Computed values

Ti4Ge2SnPb (space group P2/m) by PBEsol => Debye temperature from elastic wave velocities 259.3 K
InGa4P5 (space group Cm) by MACE-MPA-0 (machine-learned potential) => Debye temperature from elastic wave velocities 366.5 K